First-principles data

amorphous InGaZnO4 (cooled at 3 K/ps), In atom (with a share of the trapped electrons; neighbours O at 2.10, 2.16 and 2.29 Å; nearest metal Ga at 2.80 Å; 1.72 Å from the defect) at an O vacancy holding one H (charge -1; as H on metal; the missing O was bonded to 1 In, 1 Ga and 1 Zn; nearest metals In at 1.7 Å, Ga at 1.8 Å, Zn at 2.1 Å, Zn at 2.8 Å and Ga at 3.1 Å) by LAK ΔSCF on r2SCAN geometries (remark: not checked against measurements; a learned potential made the glass; metals trap two of the electrons, and in HSE06 such forms are almost never as stable as charge +1; without the cell's charged background, about 0.2 eV higher per unit of positive charge) => indium 3d core-level binding energy minus its mean value in the film without defects -0.07 eV